Calculated properties

compound	symmetry	case	theory	remark	result
LaNiGa2	C2/m, monoclinic	-	r2SCAN	-	α²F-weighted log-average phonon energy from r2SCAN 10.0 meV; intrinsic London penetration depth calculated with r²SCAN 79 nm; r2SCAN superconducting coherence length in the clean limit 55 nm; r2SCAN superconducting gap anisotropy on the Fermi surface 79 %; twice the first moment of the Eliashberg function α²F(ω) in r2SCAN 141 meV²
Ra2Ge	Pnma	-	r2SCAN	-	volume per atom 43.1 A^3/atom
BePO2N	Cc	(11-1) surface	r2SCAN	-	surface energy per unit area 1.58 J m-2
CaZnNI	Pbca, orthorhombic	-	r2SCAN+rVV10	-	volume per atom 24.4 A^3/atom
FeCoNi2	P4/mmm, tetragonal	-	r2SCAN	-	magnetic moment per atom 1.50 Bohr magnetons per atom
Na5Ca2N	P-3m1, trigonal	-	r2SCAN+rVV10	-	formation energy -0.34 eV atom⁻¹
CdScInO4	Pnma, orthorhombic	-	r2SCAN	-	calculated Kane energy parameter of the lowest vertical band-to-band transition 0.00 eV
CsAlSiO4	Pna21	temperature: 300	Boltzmann equation in PET-MAD, on a structure that the potential relaxed and DFT didn't	-	average lattice thermal conductivity at room temperature from the Boltzmann transport equation with a machine-learned potential 1.86 W m⁻¹ K⁻¹; κ_L along the highest-κ_L direction (BTE, MLIP, 300 K) 2.50 W m⁻¹ K⁻¹; smallest principal value of the MLIP-based BTE lattice thermal conductivity tensor at room temperature 0.92 W m⁻¹ K⁻¹; lattice thermal conductivity anisotropy ratio κ_max/κ_min at room temperature (BTE, machine-learned potential) 2.72; average lattice thermal conductivity without isotope scattering at room temperature from the Boltzmann transport equation with a machine-learned interatomic potential 1.86 W m⁻¹ K⁻¹; mean relative phonon linewidth at room temperature (BTE, machine-learning potential) 5.20 %
Hf3V4O16	C2, monoclinic	spin-unpolarized	r2SCAN+U	-	crystal density 6.51 g/cm^3
LiGe	P4/mmm	(112) surface	r2SCAN	-	surface energy per unit area 0.58 J m-2
Al2GeS	I-42d, tetragonal	-	HSE06	-	magnetic moment per atom 0.00 Bohr magnetons per atom
Mg5ZrTa2N8	P-1	-	Meep, on r2SCAN with the gap of HSE06	-	wire-grid polarizer extinction ratio at 193 nm 42.5 dB; transmittance of the wire-grid polariser at a wavelength of 193 nm 27 %
BaNiO3	R-3m, rhombohedral	-	HSE06	-	formation energy -1.66 eV atom⁻¹
LiPd3H4	I4/mmm	(112) surface	r2SCAN	-	workfunction 4.81 eV
(01-1)-oriented PbBi6O12 surface	P1, triclinic	-	r2SCAN	may be polar	surface energy per unit area 0.39 J m-2
AgNiCoO4	Pnma	-	r2SCAN	-	magnetic moment per atom 0.00 Bohr magnetons per atom
SrGd2ThAs4	P2/c	-	r2SCAN+rVV10	the magnetic order is undecided	largest atom-resolved magnetic moment 7.03 μB; μ_0M 0.00 T; min(E_non-FM) − E_FM -3 meV per magnetic atom
Ag2Zn2Fe(PO4)3	Cc, monoclinic	-	r2SCAN+U	-	magnetic moment per atom 0.00 Bohr magnetons per atom
ilmenite TiSnO3	-	-	r2SCANh, of the electrons alone, at long wavelengths	-	n_max − n_min 0.189; refractive index 2.207
LiCu2TaS4	P-42m, tetragonal	temperature: 300	Boltzmann equation in PET-MAD, on a structure that the potential relaxed and DFT didn't	-	relative coherence contribution to the lattice thermal conductivity at room temperature (BTE, machine-learned potential) 2.09 %; fraction of the scattering of heat-carrying phonons arising from four-phonon (4ph) processes at room temperature in a Boltzmann transport calculation with a machine learning interatomic potential (MLIP) 14.3 %; MLIP-BTE mean free path Λ_50 at 50% thermal conductivity accumulation at room temperature 77.1 nm; κ_ph(300 K) along a from Boltzmann transport with a machine-learned force field 6.54 W m⁻¹ K⁻¹; κ_ph,b (300 K, MLIP + BTE) 6.54 W m⁻¹ K⁻¹; lattice thermal conductivity along the c axis at room temperature (BTE, MLIP) 1.91 W m⁻¹ K⁻¹
Ba3Al6Si2O16	P1, triclinic	-	r2SCAN	-	formation energy -3.27 eV atom⁻¹
GaAlS3	Cc	-	r2SCAN	-	volume per atom 22.0 A^3/atom
(11-21)-oriented C40 MoSi2 surface	-	-	r2SCAN	-	surface energy per unit area 2.08 J m-2
AlB2	R-3m, rhombohedral	-	Meep, on r2SCAN	-	image contrast of the mask's dense lines 98.6 %; mask-induced best-focus difference between two pitches 6.5 nm